First-principles data

reactant complex of the gas-phase protolysis SiH(N(CH3)2)3 + HCOOH → Si(N(CH3)2)3(OCHO) + H2, singlet
functional: ωB97X-D3(BJ)
H-H distance (bond that the reaction forms): 3.04 Å
H-H Mayer bond order (bond that the reaction forms): 0.00